Relaxed structures from a DFT study of a P vacancy near the interface of Al2O3 on In-terminated InP(001)

They can include metastable forms and reference structures, such as a clean host or a free molecule. Learned potentials proposed many of the starting structures, and made any amorphous part.

A periodic cell (Al116H4In112O196P95, charge +1), relaxed in HSE06:
523
Lattice="11.8136 11.8136 0 -11.8136 11.8136 0 0.3338 0.4991 31.6408" pbc="T T T"
O -4.249 10.596 0.023
O 7.544 10.597 0.015
In -11.415 11.92 0.046
In 0.392 11.929 0.046
In -5.319 17.452 0.031
In -5.397 5.631 0.069
In -2.892 3 0.17
In 2.674 3.252 0.185
In -0.243 6.177 0.164
In -2.828 14.847 0.244
In 2.694 15.058 0.238
In -0.236 18.018 0.184
In -5.823 11.864 0.377
In 5.958 11.855 0.362
In -2.981 9.119 0.673
In 8.833 9.14 0.652
In -8.907 9.145 0.986
In 2.866 9.132 0.963
P 4.531 4.626 1.506
P 4.469 16.494 1.567
P -1.592 4.627 1.706
P -4.43 13.523 1.717
P 7.357 13.521 1.695
P -1.516 16.439 1.741
P 1.521 1.668 1.822
P -4.504 7.421 1.781
P 7.316 7.423 1.757
P -1.29 10.657 1.776
P 10.516 10.704 1.75
P 1.47 13.469 1.812
P 1.385 19.23 1.831
P 1.376 7.358 1.866
P 4.494 10.638 2.041
P -7.301 10.677 2.065
In -0.298 2.893 2.973
In 3.377 6.29 2.969
In -2.879 12.026 3.196
In 8.892 12.023 3.17
In -5.937 15.003 3.194
In -0.015 14.965 3.216
In 5.857 15.034 3.154
In 3.055 17.876 3.221
In -0.022 20.904 3.239
In -2.981 6.088 3.31
In -5.849 8.983 3.327
In 5.978 8.988 3.301
In -0.045 9.06 3.3
In -2.969 17.883 3.265
In 2.912 12.118 3.389
In -8.867 12.134 3.451
P -4.471 4.604 4.734
P -4.353 10.537 4.708
P 7.461 10.529 4.694
P -1.484 13.525 4.734
P 4.486 13.558 4.747
P -4.447 16.423 4.731
P 1.526 16.419 4.68
P -1.467 19.385 4.705
P -1.529 1.686 4.777
P -1.348 7.426 4.771
P -7.399 7.578 4.764
P 4.451 7.59 4.808
P -10.336 10.527 4.761
P 1.481 10.519 4.763
P -7.457 13.721 4.815
In 2.674 3.511 6.137
In 0.303 5.827 6.135
In 0.021 0.214 6.22
In -2.983 3.193 6.243
In -5.9 6.108 6.22
In -2.867 9.013 6.183
In -8.851 9.076 6.236
In 8.913 9.058 6.203
In -0.004 12.034 6.196
In 5.951 12.016 6.171
In -5.903 12.079 6.155
In -2.946 14.979 6.216
In 2.974 14.992 6.222
In 0.055 17.921 6.158
In 5.95 6.076 6.251
In 2.932 9.08 6.26
P 1.491 1.749 7.635
P -1.424 4.633 7.655
P 4.406 4.657 7.682
P 1.495 7.543 7.676
P -4.401 7.598 7.661
P 7.413 7.607 7.678
P -1.453 10.534 7.67
P 4.47 10.55 7.669
P -7.352 10.579 7.653
P 10.355 10.552 7.685
P -4.416 13.497 7.682
P 1.499 13.496 7.672
P 7.4 13.479 7.696
P -1.441 16.466 7.655
P 4.445 16.457 7.701
P 1.489 19.402 7.684
In -2.895 6.137 9.123
In 0.015 9.049 9.136
In -5.876 9.092 9.133
In -2.927 12.015 9.147
In 2.982 12.028 9.149
In -8.834 12.074 9.111
In -5.906 14.986 9.134
In 0.024 14.984 9.144
In -2.905 17.946 9.143
In 0.003 3.148 9.168
In 3.002 6.146 9.187
In 5.936 9.078 9.164
In 8.891 12.022 9.176
In 5.933 14.983 9.162
In 2.976 17.941 9.161
In 0.021 20.891 9.157
P -4.379 4.665 10.604
P 1.483 4.668 10.621
P -1.439 7.588 10.639
P -4.401 10.547 10.627
P 1.484 10.548 10.608
P 7.414 10.545 10.643
P -7.369 13.525 10.623
P -1.442 13.496 10.621
P 4.451 13.512 10.628
P -4.403 16.475 10.6
P 1.484 16.481 10.626
P -1.439 19.41 10.642
P 4.477 19.408 10.617
P 1.493 22.401 10.599
P 4.484 7.596 10.658
P 10.367 13.49 10.658
In 2.954 20.881 12.037
In 2.963 3.201 12.08
In 0.035 6.125 12.143
In 5.979 6.129 12.137
In -2.926 9.063 12.1
In 2.948 9.06 12.066
In 8.891 9.062 12.113
In 0.025 12.022 12.127
In 11.846 12.023 12.149
In -5.854 12.068 12.082
In 5.962 12.065 12.097
In -2.906 15.012 12.068
In 2.968 15.008 12.079
In 8.91 15.019 12.091
In 0.032 17.945 12.144
In 5.975 17.952 12.114
P -7.366 10.54 13.463
P 4.446 10.539 13.476
P -4.373 13.566 13.549
P 1.487 1.764 13.582
P -1.433 4.638 13.623
P 4.467 4.641 13.569
P -4.339 7.575 13.629
P 1.5 7.629 13.619
P 7.479 7.574 13.641
P -1.483 10.54 13.595
P 10.333 10.539 13.606
P 1.482 13.572 13.57
P 7.44 13.567 13.56
P -1.438 16.447 13.61
P 4.471 16.459 13.557
P 1.506 19.452 13.605
In -8.793 12.052 14.909
In 3.015 12.055 14.91
In 2.993 6.109 15.035
In -5.843 9.164 14.953
In 5.97 9.162 14.961
In -2.917 12.094 15.046
In 2.995 17.926 15.023
In -0.059 9.036 15.106
In 8.898 12.095 15.054
In -5.882 14.982 15.057
In 0.014 15 15.146
In 5.928 14.988 15.058
In -0.052 20.846 15.107
In 0.017 3.188 15.157
In -2.875 6.072 15.159
In -2.87 17.879 15.161
P 4.59 7.581 16.435
P 1.389 10.743 16.377
P -7.179 13.278 16.445
P 4.632 13.281 16.443
P 4.591 19.396 16.428
P 1.393 22.556 16.377
P -4.552 10.761 16.46
P 7.264 10.759 16.465
P 1.553 4.689 16.581
P -1.427 13.459 16.626
P 10.389 13.459 16.633
P -4.404 16.389 16.627
P 7.408 16.392 16.627
P 1.553 16.504 16.569
P -1.336 7.452 16.724
P -1.331 19.262 16.723
In 2.94 9.106 17.442
In 2.942 20.918 17.442
In -3.018 9.112 17.54
In 8.799 9.109 17.542
In -8.774 14.743 17.649
In 3.037 14.745 17.646
In -5.51 6.44 17.958
In 6.306 6.438 17.96
In -2.998 14.786 18.14
In 8.815 14.789 18.142
In 0.303 0.454 18.173
In 0.3 12.269 18.171
In 0.453 6.159 18.439
O 1.472 7.94 18.372
In 0.455 17.971 18.432
O 1.473 19.752 18.371
In -5.778 12.153 18.457
In 6.036 12.154 18.456
O -4.538 8.108 18.605
O 7.279 8.105 18.607
O 1.495 2.037 18.779
O 1.492 13.852 18.775
O -4.054 13.205 19.142
O 7.761 13.205 19.141
O -7.401 15.123 19.156
O 4.411 15.122 19.154
H -2.227 4.04 19.264
O -9.137 10.119 19.305
O 2.677 10.119 19.306
H -2.224 15.851 19.259
O -3.192 10.212 19.367
O 8.623 10.21 19.368
O 3.373 5.989 19.677
O 3.373 17.802 19.673
Al 1.299 8.985 19.759
O -6.186 10.25 19.818
O 5.628 10.248 19.819
O -7.508 12.483 19.752
O 4.307 12.482 19.75
Al 1.298 20.797 19.758
O 0.68 4.605 19.902
Al -4.687 9.289 19.929
Al 7.127 9.288 19.929
O 0.679 16.419 19.897
Al 4.578 4.81 20
O -0.4 9.349 20.029
Al 4.577 16.623 19.998
O -5.76 17.627 19.962
O 6.053 17.628 19.96
O -0.402 21.161 20.026
O -0.311 11.795 20.084
O 11.506 11.793 20.087
Al 1.101 2.925 20.237
Al 1.1 14.739 20.234
Al -1.728 10.65 20.338
Al 10.086 10.649 20.338
Al -7.853 10.834 20.318
Al 3.963 10.833 20.318
O -0.115 6.95 20.64
O -0.114 18.765 20.64
Al -7.462 14.036 20.739
Al 4.352 14.036 20.737
O -0.423 2.469 21.003
Al -3.87 13.221 20.953
Al 7.944 13.221 20.952
O -0.425 14.283 21
Al 3.067 6.801 21.146
O 2.248 8.319 21.11
O -5.586 13.976 21.121
O 6.228 13.976 21.118
Al 3.066 18.614 21.143
O 2.248 20.133 21.109
O 2.573 2.937 21.231
O 2.572 14.75 21.229
O -2.31 12.257 21.342
O 9.505 12.257 21.342
Al 0.421 5.5 21.39
O -4.677 8.224 21.398
O 7.137 8.224 21.4
Al 0.42 17.313 21.386
Al -5.636 6.703 21.528
Al 6.179 6.703 21.531
Al -0.872 8.339 21.52
Al -0.872 20.153 21.519
O -2.275 9.552 21.638
O -7.074 15.818 21.585
O 4.738 15.817 21.583
O -2.273 21.367 21.64
O -3.304 14.868 21.683
O 8.51 14.867 21.683
Al -0.472 12.614 21.797
Al 11.343 12.613 21.797
O 3.155 10.649 21.984
O -8.659 10.65 21.983
Al -1.58 3.253 22.126
O 2.086 5.646 22.133
O 4.522 6.917 22.145
O -4.533 11.947 22.14
O 7.282 11.946 22.138
Al -1.579 15.067 22.126
Al -5.145 15.476 22.11
Al 6.669 15.475 22.109
O 2.085 17.459 22.129
O 4.521 18.73 22.142
O -7.566 12.981 22.337
O 4.248 12.98 22.334
O -0.911 4.882 22.396
O -0.91 16.696 22.395
O -10.607 12.715 22.546
O 1.207 12.714 22.544
O -4.903 17.244 22.541
O 6.909 17.243 22.539
Al 3.04 4.076 22.596
Al 2.136 9.258 22.626
Al 3.039 15.889 22.594
Al 2.137 21.072 22.625
O -1.986 7.383 22.655
Al -3.377 8.564 22.706
Al 8.437 8.564 22.706
O 0.321 9.05 22.697
O -1.985 19.197 22.654
O 0.322 20.864 22.695
Al -5.886 12.887 22.788
Al 5.927 12.885 22.786
Al -2.891 11.499 23.013
Al 8.924 11.496 23.012
Al -8.991 12.14 22.99
Al 2.823 12.141 22.988
O -0.998 11.46 23.218
O 10.817 11.46 23.219
O -0.879 2.29 23.443
O -0.877 14.101 23.44
Al -1.572 6.012 23.647
O -5.333 14.484 23.559
O 6.482 14.482 23.557
Al -1.57 17.827 23.647
O 1.578 3.724 23.771
O 2.865 8.11 23.793
O 1.576 15.537 23.769
O 2.867 19.926 23.792
O 4.126 4.776 23.853
O -3.313 9.969 23.892
O 8.499 9.968 23.893
O 4.123 16.59 23.851
Al 3.788 18.39 23.948
Al 0.989 2.037 23.953
Al 3.791 6.577 23.951
Al -0.063 10.224 23.984
Al 0.992 13.848 23.953
Al -0.062 22.036 23.983
O -4.252 7.693 24.061
O 7.563 7.692 24.062
Al -4.538 5.977 24.22
O 1.768 10.343 24.231
O -3.035 12.909 24.165
O 8.78 12.904 24.167
Al -4.532 17.789 24.221
O 1.768 22.156 24.232
O -2.885 5.167 24.442
O -2.881 16.98 24.442
O -9.072 13.075 24.527
O 2.742 13.077 24.524
O -0.106 6.358 24.593
O 6.094 12.248 24.558
O -5.72 12.251 24.56
O -0.108 18.174 24.596
Al -4.536 13.545 24.789
Al 7.278 13.543 24.786
Al 1.156 5.092 24.88
O 5.234 6.813 24.943
Al 1.153 16.905 24.877
O 5.235 18.626 24.936
Al -1.571 13.435 25.099
Al 10.24 13.437 25.101
Al 2.387 8.993 25.25
Al -3.661 8.946 25.333
Al 8.15 8.945 25.334
Al 2.389 20.805 25.251
O 0.207 1.434 25.421
O 2.603 5.924 25.403
O -0.833 9.557 25.419
O 0.208 13.237 25.417
Al -6.817 16.524 25.401
Al 4.992 16.527 25.401
O -5.05 16.599 25.421
O 6.758 16.598 25.418
O 2.597 17.741 25.396
O -0.835 21.37 25.417
O -5.485 9.584 25.652
O 6.327 9.584 25.654
O -2.379 7.567 25.775
O -2.38 19.379 25.782
Al -3.345 4.104 25.902
Al -0.448 7.77 25.878
Al -3.337 15.915 25.903
Al -0.447 19.584 25.885
O -1.657 3.302 25.971
Al -5.825 11.275 26.024
Al 5.989 11.277 26.024
Al -8.191 13.314 26.045
Al 3.618 13.318 26.046
O -1.652 15.113 25.967
Al -6.423 8.16 26.095
Al 5.388 8.162 26.1
O -7.29 14.903 26.128
O 4.519 14.907 26.126
O -4.055 14.291 26.258
O 7.757 14.292 26.253
O 1.247 8.321 26.378
O -8.09 8.799 26.366
O 3.721 8.804 26.365
O 1.247 20.142 26.383
O 0.997 4.304 26.476
O -2.123 12.251 26.498
O 9.693 12.259 26.508
O 0.992 16.12 26.472
O -7.314 11.907 26.718
O 4.5 11.911 26.715
O 8.608 9.683 26.949
Al -1.541 10.498 26.904
Al 10.271 10.501 26.897
Al 0.696 1.003 27.018
O -3.204 9.678 26.952
Al 0.69 12.816 27.021
Al 2.611 5.122 27.136
O 4.501 5.414 27.084
Al 2.603 16.941 27.133
O 4.491 17.237 27.078
Al -0.453 3.59 27.241
O -0.682 6.519 27.185
Al -2.439 6.591 27.235
O 0.226 11.19 27.25
Al -0.453 15.406 27.247
O -0.679 18.337 27.195
Al -2.435 18.403 27.243
O 0.232 23.004 27.241
O -5.237 7.526 27.334
O 6.584 7.524 27.33
O -9.487 13.34 27.297
O 2.323 13.337 27.295
O -3.157 5.013 27.441
O -4.969 12.075 27.389
O 6.845 12.075 27.391
O -3.142 16.819 27.447
Al -3.444 13.03 27.582
Al 8.362 13.046 27.59
Al 2.612 8.147 27.762
Al 2.615 19.962 27.767
Al -7.025 15.542 27.886
Al 4.773 15.548 27.885
O -0.348 2 28.07
O 1.982 6.469 28.12
O -0.357 13.813 28.064
O 1.98 18.287 28.12
Al 5.579 6.363 28.324
Al -3.991 8.756 28.333
Al 7.823 8.761 28.328
Al 5.563 18.186 28.331
O 3.044 3.863 28.39
O -0.93 9.361 28.403
O 3.033 15.68 28.38
O -0.927 21.175 28.391
Al 0.328 6.118 28.531
O 4.228 7.7 28.54
Al -6.5 12.308 28.495
Al 5.303 12.313 28.488
Al 0.33 17.933 28.546
O -6.986 13.983 28.61
O 4.816 13.986 28.605
O -5.612 16.447 28.633
O 6.177 16.46 28.634
O 4.223 19.521 28.555
O -2.869 7.376 28.7
O -3.135 14.436 28.744
O -2.873 19.193 28.705
O -0.174 4.439 28.817
O 2 9.579 28.843
Al 0.389 10.406 28.792
O 8.631 14.455 28.752
O -0.165 16.252 28.824
Al 0.402 22.208 28.775
Al -8.805 13.816 28.923
Al 2.999 13.823 28.923
Al -3.89 16.008 28.914
Al 7.893 16.03 28.908
O 2.01 21.396 28.853
O -5.376 9.717 28.996
O 6.433 9.711 28.995
O -2.773 12.024 29.037
O 9.041 12.039 29.044
O -8.177 12.018 29.293
O 3.633 12.013 29.293
Al 10.467 13.035 29.389
Al -1.374 13.07 29.392
Al -1.652 8.312 29.701
Al -6.554 8.604 29.674
Al 5.255 8.595 29.665
Al -1.649 20.133 29.696
O -0.204 7.093 29.809
O 8.716 9.47 29.847
O -0.208 18.912 29.819
O -3.1 9.454 29.864
Al 3.017 10.561 29.943
Al -4.046 10.994 29.872
Al 7.759 11 29.862
O -0.153 11.746 29.883
O -0.132 23.545 29.874
O -5.737 7.061 30.017
O 6.076 7.052 30.009
Al -8.789 10.569 29.957
O -5.474 12.153 29.971
O 6.331 12.155 29.96
O 1.687 13.988 30.139
O 1.695 2.181 30.15
Al 0.471 3.461 30.161
Al 0.487 15.286 30.181
O -3.731 4.771 30.633
O -3.693 16.565 30.637
O -0.989 2.462 30.731
O -7.616 9.476 30.721
O 4.18 9.456 30.71
O -0.985 14.29 30.743
H -7.571 14.783 30.878
H 4.229 14.788 30.873
O 1.2 4.699 31.21
O 1.223 16.52 31.22
O -9.727 10.887 31.402
O 2.053 10.852 31.381
O -1.359 8.273 31.488
O -1.364 20.113 31.478
